Computed values

Within OFR2, AlBiPd6 in Amm2, no. 38 (remark: doubtful: it includes the strain energy of another functional's geometry) is found to have a formation energy per atom of -0.42 eV atom⁻¹.
Within LDA, CaCoPtSi2 in I-4m2, no. 119 (remark: doubtful: it includes the strain energy of another functional's geometry) is found to have a formation energy per atom of -0.84 eV atom⁻¹.
Fe2Pt3Pd7 in C2/m (+1.8% shear strain between [010] and [100]) was studied in r²SCAN, where its magnetic moment equals 0.82 μB/atom.
Ga2N4ScY in R3m, no. 160 was studied in r²SCAN, where its V/N equals 11.2 Å3/atom.
NbO4V in P-421m, no. 113 was studied in GGA-PBEsol, where its magnetic moment equals 0.33 μB/atom.
Within rev-vdW-DF2, β-PbO in Pbcm (+1.6% uniaxial strain along [001]) is found to have a CBM effective mass of 0.32 m0.
Within PET-OMat-S (machine-learned potential), Cd2S2TeZn in P3m1, no. 156 is found to have a second-order elastic constant C44 of 16.12 GPa, a Hill-averaged Poisson ratio of 0.337, an isotropic aggregate VP of 3.756 km s⁻¹, a S-wave velocity of the polycrystalline material of 1.862 km s⁻¹ and a θD from elastic constants of 206.7 K.
Experimentally, unstrained O3SnSr (Pnma) has a band gap of 4.0 eV (approximate value). Within GW (G0W0 from PBEsol), O3SnSr in Imma, no. 74 (+2.4% strain applied along the [010] axis) is found to have a theoretical E_gap of 3.25 eV.
Within GGA-PBEsol, Sc6InGaAl4N12 in Cm is found to have a V/N of 12.8 Å3/atom.
Within HSE, Fe4O5 in Cmcm, no. 63 (remark: not the ground state) is found to have a density of electronic states g(E) within roughly 0.4 eV on either side of the Fermi level of 0.120 states/eV per atom and a spin polarization around the Fermi energy of -100 %.
Al4CuNi5 in P4/mmm, no. 123 was studied in r²SCAN, where its V/N equals 11.6 Å3/atom.
Within PET-OMat-S (machine-learned potential), In2Ni2Sr in C2/m, no. 12 is found to have a bulk modulus K of 55 GPa.
Within BEEF-vdW, CrZr8 in I4/mmm, no. 139 (remark: doubtful: it includes the strain energy of another functional's geometry) is found to have a formation energy per atom of 0.13 eV atom⁻¹.
Within r²SCAN, ordered Ta0.25Nb0.75C in Pm-3m, no. 221 is found to have a formation energy per atom of -0.71 eV atom⁻¹.
BaLa2MnS5 in I4/mcm (spins ferromagnetic) was studied in r²SCAN, where its magnetic moment equals 0.56 μB/atom.
Al2CoGa in Cmcm, no. 63 was studied in LDA, where its density of electronic states g(E) within roughly 0.2 eV on either side of the Fermi level equals 0.387 states/eV per atom.
Within PET-MAD-S 1.6 (machine-learned potential), Al2Au2C3 in R3m, no. 160 is found to have a V/N of 13.3 Å3/atom.
AlTi6W5 in Immm, no. 71 (+3% strain applied along the [100] axis) was studied in r²SCAN, where its density of electronic states g(E) within roughly 0.4 eV on either side of the Fermi level equals 1.054 states/eV per atom, its strain energy Es equals 7.609 meV/atom and its tension-positive uniaxial stress equals 5.294 GPa.
beta-Mg2O7P2 in C2/m, no. 12 was studied in r²SCAN, where its CBM effective mass equals 0.47 m0.
Within MACE-MPA-0 (machine-learned potential), FeIn2 in Fddd (remark: not the ground state) is found to have a V/N of 19.8 Å3/atom.
Within GW (G0W0 from PBEsol), B2 AlPd in Pm-3m, no. 221 (biaxial ε∥ = +1.6%, (001) plane) is found to have a density of electronic states g(E) within roughly 0.2 eV on either side of the Fermi level of 0.325 states/eV per atom and an average vF of 10.13 10⁵ m/s.
Ga4S4SeTe in C2/m, no. 12 (at 12 GPa) was studied in GGA-PBEsol, where its V/N equals 16.8 Å3/atom.
Within vdW-DF-cx, MoS8TiW2 in P3m1, no. 156 (+1.6% biaxial (0001) strain at constant perpendicular cell length) is found to have a theoretical E_gap of 0.00 eV.
CaN2Zr in I41/amd, no. 141 was studied in GGA-PBEsol, where its V/N equals 12.9 Å3/atom.